Calculations on Ir3NiSi4 in R3 with MACE-MPA-0 (machine-learned potential) yield a Hill-averaged shear modulus GH of 82.35 GPa, an E_VRH of 222.6 GPa, a C11 of 373.1 GPa, a C12 of 198.1 GPa, a C13 of 181.1 GPa and a C33 of 385.9 GPa.
Calculations on PdSi (palladium monosilicide) in P213, No. 198 with PET-OMat-S (machine-learned potential) yield a Hill-averaged shear modulus GH of 15.25 GPa, an E_VRH of 44.12 GPa, a C11 of 150.3 GPa, a C12 of 132.3 GPa and a C44 of 21.69 GPa.
With PBE+D3(BJ), we obtain for 2H beta-gallium selenide a Hill-averaged shear modulus GH of 18.89 GPa, an E_VRH of 47.24 GPa, a C11 of 92.40 GPa, a C12 of 24.70 GPa and a C13 of 10.39 GPa.
Calculations on hexagonal close-packed ruthenium with GFN1-xTB (tight binding) yield a Hill-averaged shear modulus GH of 148.5 GPa, an E_VRH of 362.7 GPa, a C11 of 414.8 GPa, a C12 of 113.7 GPa, a C13 of 105.5 GPa and a C33 of 471.5 GPa. In experiments on it, the shear modulus is 173 GPa (hcp), the Young's modulus is 422 GPa (annealed), the C11 is 562.6 GPa (hcp), the C12 is 187.8 GPa (hcp, single crystal, 298 K, adiabatic), the C13 is 168.2 GPa (hcp, single crystal, 298 K) and the C33 is 624 GPa (hexagonal, single crystal, 298 K).
With SevenNet-l3i5 (machine-learned potential), we obtain for diamond-cubic germanium a Hill-averaged shear modulus GH of 26.85 GPa, an E_VRH of 70.10 GPa, a C11 of 92.50 GPa, a C12 of 43.93 GPa, a C44 of 28.71 GPa and a Poisson's ratio νH in the Hill approximation of 0.306. In experiments on it, the shear modulus is 55 GPa (polycrystal, 298 K), the Young's modulus is 130 GPa, the C11 is 129.2 GPa (single crystal, 273 K, high purity), the C12 is 48.3 GPa (single crystal, 298 K, adiabatic), the C44 is 67 GPa (single crystal, 293 K, ultrasonic) and the Poisson's ratio is 0.278 (close to -s12/s11, cube-axis value).
Calculations on the barium lead hafnium oxide Ba4PbHf5O15 in P4/mmm, No. 123 with MACE-MPA-0 (machine-learned potential) yield a Hill-averaged shear modulus GH of 93.95 GPa, an E_VRH of 236.5 GPa, a C11 of 304.7 GPa, a C12 of 93.71 GPa, a C13 of 91.68 GPa and a C33 of 304.6 GPa.
With MACE-MPA-0 (machine-learned potential), we obtain for ZnCdRh4O8 in F-43m a Hill-averaged shear modulus GH of 41.84 GPa, an E_VRH of 115.6 GPa, a C11 of 203.2 GPa, a C12 of 141.8 GPa and a C44 of 51.51 GPa.
With MACE-MPA-0 (machine-learned potential), we obtain for ordered In0.5AlGa0.5Se3 in R3, No. 146 a Hill-averaged shear modulus GH of 21.70 GPa, an E_VRH of 58.42 GPa, a C11 of 102.4 GPa, a C12 of 57.23 GPa, a C13 of 37.75 GPa and a C33 of 101.1 GPa.
With MACE-MPA-0 (machine-learned potential), we obtain for Li3SbO4 (lithium orthoantimonate) in Pmn21, No. 31 a Hill-averaged shear modulus GH of 31.21 GPa, an E_VRH of 79.90 GPa, a Poisson's ratio νH in the Hill approximation of 0.280, a longitudinal sound speed in the polycrystalline material of 5.360 km/s, a transverse wave speed cT in a polycrystalline solid of 2.963 km/s and a ΘD (elastic) of 428.6 K.
With PET-OMat-S (machine-learned potential), we obtain for Mn2NCl in P3m1, No. 156 a Hill-averaged shear modulus GH of 35.88 GPa, an E_VRH of 97.64 GPa, a C11 of 227.6 GPa, a C12 of 153.6 GPa, a C13 of 48.73 GPa and a C33 of 156.6 GPa.
Calculations on Sr3BPO3 in P63/mmc, No. 194 with PBEsol yield a Hill-averaged shear modulus GH of 40.18 GPa, an E_VRH of 98.55 GPa, a C11 of 143.5 GPa, a C12 of 38.52 GPa and a C13 of 29.47 GPa.
With PET-OMat-S (machine-learned potential), we obtain for ordered RbGeCl1.5I1.5 in Pmmm, No. 47 a Hill-averaged shear modulus GH of 10.53 GPa, an E_VRH of 27.12 GPa, a Poisson's ratio νH in the Hill approximation of 0.288, a longitudinal sound speed in the polycrystalline material of 3.101 km/s, a transverse wave speed cT in a polycrystalline solid of 1.693 km/s and a ΘD (elastic) of 169.8 K.
Calculations on Ge3C in P-4m2, No. 115 with PET-OMAD-S (machine-learned potential) yield a Hill-averaged shear modulus GH of 51.38 GPa, an E_VRH of 132.5 GPa, a C11 of 178.6 GPa, a C12 of 58.44 GPa, a C13 of 78.36 GPa and a C33 of 157.1 GPa.
Calculations on In2O3 in P-3m1 with PBE yield a Hill-averaged shear modulus GH of 23.26 GPa, an E_VRH of 65.13 GPa, a C11 of 238.5 GPa, a C12 of 147.3 GPa and a C13 of 94.22 GPa. In experiments on In2O3 (phase not stated), the Young's modulus is 160.03 GPa (film, 298 K, crystallised by plasma bombardment at -800 V bias, on glass, 30 nm indentation depth, nanoindentation).
With SevenNet-0 (machine-learned potential), we obtain for the Ti-Pd-Zn compound TiPdZn2 in P4/mmm, No. 123 (remark: doubtful: it relaxed to a cell whose proportions differ from the given one's by over 8%) a Hill-averaged shear modulus GH of 28.42 GPa, an E_VRH of 79.76 GPa, a C11 of 157.7 GPa, a C12 of 116.8 GPa, a C13 of 132.0 GPa and a C33 of 168.0 GPa.
With SevenNet-0 (machine-learned potential), we obtain for the ruthenium nickel silicide Ru3NiSi4 in Pm, No. 6 a Hill-averaged shear modulus GH of 58.44 GPa and an E_VRH of 158.7 GPa.